First-principles data

r2SCAN predicts that LaAuZn3 (Cmcm) has an electrons per atom (filled shells, La 5d) of 2.6, a band centre from the Fermi level (filled shells, La 5d) of -2.09 eV, an electrons per atom (filled shells, La 4f) of 0.2, a band centre from the Fermi level (filled shells, La 4f) of -1.58 eV, an electrons per atom (filled shells, Au 5d) of 9.7 and a band centre from the Fermi level (filled shells, Au 5d) of -4.83 eV. r2SCAN predicts that Mn<sub>6</sub>Sn<sub>2</sub>CN (P4/mmm) has an electrons per atom (filled shells, C 2p) of 3.7, a band centre from the Fermi level (filled shells, C 2p) of -4.43 eV, an electrons per atom (filled shells, N 2p) of 4.4 and a band centre from the Fermi level (filled shells, N 2p) of -5.81 eV. r2SCAN+rVV10 gives C<sub>4</sub>H<sub>16</sub>I<sub>4</sub>N<sub>2</sub>O<sub>2</sub>Pb (P2<sub>1</sub>/c) an electrons per atom (filled shells, Pb 6p) of 1.6, a band centre from the valence band top (filled shells, Pb 6p) of -3.22 eV, an electrons per atom (filled shells, C 2p) of 2.8, a band centre from the valence band top (filled shells, C 2p) of -6.22 eV, an electrons per atom (filled shells, O 2p) of 4.8 and a band centre from the valence band top (filled shells, O 2p) of -4.79 eV. r2SCAN predicts that ScNi (Pnma) has an electrons per atom (filled shells, Sc 3d) of 1.9, a band centre from the Fermi level (filled shells, Sc 3d) of -1.95 eV, an electrons per atom (filled shells, Ni 3d) of 8.9 and a band centre from the Fermi level (filled shells, Ni 3d) of -1.99 eV. r2SCAN predicts that Pd<sub>4</sub>Au<sub>3</sub>Ga (I4/mmm) has an electrons per atom (filled shells, Pd 4d) of 9.4, a band centre from the Fermi level (filled shells, Pd 4d) of -2.51 eV, an electrons per atom (filled shells, Au 5d) of 9.7, a band centre from the Fermi level (filled shells, Au 5d) of -4.12 eV, an electrons per atom (filled shells, Ga 4s) of 1.3 and a band centre from the Fermi level (filled shells, Ga 4s) of -6.71 eV. r2SCAN+U predicts that SmCoSe2O6Cl (P-1, #2) has an electrons per atom (filled shells, Cl 3p) of 5.6, a band centre from the valence band top (filled shells, Cl 3p) of -2.08 eV, an electrons per atom (filled shells, O 2p) of 4.9 and a band centre from the valence band top (filled shells, O 2p) of -2.99 eV. r2SCAN gives wurtzite copper(I) hydride an electrons per atom (filled shells, Cu 3d) of 9.8, a band centre from the valence band top (filled shells, Cu 3d) of -3.25 eV, an electrons per atom (filled shells, H 1s) of 1.4 and a band centre from the valence band top (filled shells, H 1s) of -7.03 eV. r2SCAN+rVV10 gives Ca<sub>6</sub>CeTe<sub>8</sub> (Fm-3m) an electrons per atom (filled shells, Ce 5d) of 2.2, an electrons per atom (filled shells, Ce 4f) of 1.0, a band centre from the valence band top (filled shells, Ce 4f) of -0.48 eV, an electrons per atom (filled shells, Te 5s) of 1.8, a band centre from the valence band top (filled shells, Te 5s) of -9.90 eV and an electrons per atom (filled shells, Te 5p) of 5.1. r2SCAN gives Hf<sub>2</sub>BC (Cmcm) an electrons per atom (filled shells, Hf 5d) of 2.9, an electrons per atom (filled shells, B 2p) of 2.6, a band centre from the Fermi level (filled shells, B 2p) of -3.48 eV, an electrons per atom (filled shells, C 2p) of 3.4 and a band centre from the Fermi level (filled shells, C 2p) of -3.11 eV. r2SCAN+U+rVV10 predicts that SrIn2TiF8 (P2/m) has an electrons per atom (filled shells, In 5s) of 1.8, a band centre from the valence band top (filled shells, In 5s) of -2.04 eV, an electrons per atom (filled shells, In 5p) of 0.5, a band centre from the valence band top (filled shells, In 5p) of -4.50 eV, an electrons per atom (filled shells, Ti 3d) of 1.7 and a band centre from the valence band top (filled shells, Ti 3d) of -6.48 eV. r2SCAN+rVV10 predicts that C20H15N2OP (P-1) has an electrons per atom (filled shells, C 2p) of 2.9, a band centre from the valence band top (filled shells, C 2p) of -4.49 eV, an electrons per atom (filled shells, H 1s) of 0.7, a band centre from the valence band top (filled shells, H 1s) of -5.47 eV, an electrons per atom (filled shells, P 3p) of 1.9 and a band centre from the valence band top (filled shells, P 3p) of -5.36 eV. r2SCAN+rVV10 gives AgIn<sub>5</sub>Te<sub>8</sub> (C2) an electrons per atom (filled shells, Ag 4d) of 9.9, a band centre from the valence band top (filled shells, Ag 4d) of -3.67 eV, an electrons per atom (filled shells, In 5s) of 1.1, a band centre from the valence band top (filled shells, In 5s) of -6.19 eV, an electrons per atom (filled shells, In 5p) of 1.7 and an electrons per atom (filled shells, Te 5s) of 1.7. r2SCAN+rVV10 predicts that C<sub>7</sub>H<sub>3</sub>NO<sub>5</sub>W (P2<sub>1</sub>/c) has an electrons per atom (filled shells, N 2p) of 3.6, a band centre from the valence band top (filled shells, N 2p) of -4.86 eV, an electrons per atom (filled shells, H 1s) of 0.6 and a band centre from the valence band top (filled shells, H 1s) of -6.27 eV. r2SCAN gives Rh8Zn5B4 (Cmmm) an electrons per atom (filled shells, Rh 4d) of 8.4, a band centre from the Fermi level (filled shells, Rh 4d) of -3.11 eV, an electrons per atom (filled shells, Zn 3d) of 10, a band centre from the Fermi level (filled shells, Zn 3d) of -7.40 eV, an electrons per atom (filled shells, B 2p) of 2.4 and a band centre from the Fermi level (filled shells, B 2p) of -4.82 eV. r2SCAN gives Sr<sub>2</sub>EuTl<sub>3</sub> (P4/mmm) an electrons per atom (filled shells, Tl 6p) of 2.4 and a band centre from the Fermi level (filled shells, Tl 6p) of -1.27 eV. r2SCAN+U gives Ra2Cu2CmNbO8 (P4/mmm) an electrons per atom (filled shells, Nb 4d) of 2.6, a band centre from the valence band top (filled shells, Nb 4d) of -4.74 eV, an electrons per atom (filled shells, O 2p) of 5.1 and a band centre from the valence band top (filled shells, O 2p) of -3.05 eV. r2SCAN predicts that LaIr (P6<sub>3</sub>/mmc) has an electrons per atom (filled shells, La 5d) of 2.1, a band centre from the Fermi level (filled shells, La 5d) of -2.58 eV, an electrons per atom (filled shells, La 4f) of 0.2, a band centre from the Fermi level (filled shells, La 4f) of -1.96 eV, an electrons per atom (filled shells, Ir 5d) of 8.1 and a band centre from the Fermi level (filled shells, Ir 5d) of -2.23 eV. r2SCAN+rVV10 gives SrSbS<sub>3</sub> (C2/m) an electrons per atom (filled shells, Sb 5s) of 1.9, a band centre from the valence band top (filled shells, Sb 5s) of -8.73 eV, an electrons per atom (filled shells, Sb 5p) of 2.4, an electrons per atom (filled shells, S 3p) of 4.8 and a band centre from the valence band top (filled shells, S 3p) of -3.19 eV. r2SCAN+rVV10 predicts that C10H10Cu2O12 (P21/c) has an electrons per atom (filled shells, Cu 3d) of 9.2, a band centre from the valence band top (filled shells, Cu 3d) of -1.80 eV, an electrons per atom (filled shells, H 1s) of 0.4, a band centre from the valence band top (filled shells, H 1s) of -7.37 eV, an electrons per atom (filled shells, C 2p) of 2.3 and a band centre from the valence band top (filled shells, C 2p) of -5.27 eV. r2SCAN predicts that Li<sub>2</sub>SrGeSe<sub>4</sub> (I-42m) has an electrons per atom (filled shells, Ge 4s) of 1.3, a band centre from the valence band top (filled shells, Ge 4s) of -9.37 eV, an electrons per atom (filled shells, Ge 4p) of 2.3, an electrons per atom (filled shells, Se 4p) of 4.9 and a band centre from the valence band top (filled shells, Se 4p) of -1.94 eV. r2SCAN gives Cu<sub>4</sub>GeP<sub>8</sub> (I4<sub>1</sub>/a) an electrons per atom (filled shells, Cu 3d) of 9.7, a band centre from the valence band top (filled shells, Cu 3d) of -2.65 eV, an electrons per atom (filled shells, Ge 4s) of 1.3, a band centre from the valence band top (filled shells, Ge 4s) of -9.67 eV, an electrons per atom (filled shells, Ge 4p) of 2.5 and a band centre from the valence band top (filled shells, Ge 4p) of -5.23 eV. r2SCAN predicts that MgNi<sub>2</sub>In<sub>2</sub> (Pmmn) has an electrons per atom (filled shells, Ni 3d) of 9.0, a band centre from the Fermi level (filled shells, Ni 3d) of -1.64 eV, an electrons per atom (filled shells, In 5s) of 1.3, a band centre from the Fermi level (filled shells, In 5s) of -5.92 eV, an electrons per atom (filled shells, In 5p) of 2.5 and a band centre from the Fermi level (filled shells, In 5p) of -3.09 eV. r2SCAN+rVV10 predicts that C<sub>12</sub>H<sub>13</sub>N<sub>7</sub>O<sub>3</sub> (P-1) has an electrons per atom (filled shells, C 2p) of 2.5, a band centre from the valence band top (filled shells, C 2p) of -5.80 eV, an electrons per atom (filled shells, H 1s) of 0.6, a band centre from the valence band top (filled shells, H 1s) of -6.26 eV, an electrons per atom (filled shells, O 2p) of 4.7 and a band centre from the valence band top (filled shells, O 2p) of -3.32 eV. r2SCAN gives V2CePbO8 (I-4m2) an electrons per atom (filled shells, Pb 6s) of 1.8, a band centre from the valence band top (filled shells, Pb 6s) of -4.66 eV, an electrons per atom (filled shells, Pb 6p) of 0.8, a band centre from the valence band top (filled shells, Pb 6p) of -4.06 eV, an electrons per atom (filled shells, Ce 5d) of 1.3 and a band centre from the valence band top (filled shells, Ce 5d) of -3.77 eV. r2SCAN predicts that YSc5S6 (C2/m) has an electrons per atom (filled shells, Y 4d) of 2.3, an electrons per atom (filled shells, Sc 3d) of 2.0, a band centre from the Fermi level (filled shells, Sc 3d) of -3.56 eV, an electrons per atom (filled shells, S 3p) of 4.8 and a band centre from the Fermi level (filled shells, S 3p) of -5.66 eV. r2SCAN predicts that Ca<sub>8</sub>Al<sub>3</sub> (P-1) has an electrons per atom (filled shells, Al 3p) of 3.8 and a band centre from the Fermi level (filled shells, Al 3p) of -1.15 eV. r2SCAN predicts that BaPt<sub>2</sub>In<sub>5</sub> (Immm) has an electrons per atom (filled shells, In 5p) of 2.1 and a band centre from the Fermi level (filled shells, In 5p) of -3.27 eV. r2SCAN gives Ti<sub>5</sub>Nb<sub>5</sub>Ge<sub>6</sub> (Amm2) an electrons per atom (filled shells, Ti 3d) of 3.0, a band centre from the Fermi level (filled shells, Ti 3d) of -1.72 eV, an electrons per atom (filled shells, Nb 4d) of 4.3, a band centre from the Fermi level (filled shells, Nb 4d) of -2.17 eV, an electrons per atom (filled shells, Ge 4s) of 1.3 and a band centre from the Fermi level (filled shells, Ge 4s) of -9.36 eV. r2SCAN predicts that LaSc<sub>3</sub>Al<sub>4</sub> (Pmma) has an electrons per atom (filled shells, Al 3p) of 2.3 and a band centre from the Fermi level (filled shells, Al 3p) of -2.39 eV. r2SCAN+U predicts that Fe<sub>7</sub>(AsO<sub>4</sub>)<sub>6</sub> (P-1) has an electrons per atom (filled shells, O 2p) of 5.1 and a band centre from the valence band top (filled shells, O 2p) of -4.22 eV. r2SCAN gives Lu4Ir7Ge6 (Im-3m) an electrons per atom (filled shells, Lu 5d) of 2.2, a band centre from the Fermi level (filled shells, Lu 5d) of -3.78 eV, an electrons per atom (filled shells, Lu 4f) of 14, a band centre from the Fermi level (filled shells, Lu 4f) of -4.74 eV, an electrons per atom (filled shells, Ir 5d) of 8.0 and a band centre from the Fermi level (filled shells, Ir 5d) of -3.09 eV. r2SCAN gives La3Ni7B2 (R-3m) an electrons per atom (filled shells, B 2p) of 2.7 and a band centre from the Fermi level (filled shells, B 2p) of -4.20 eV.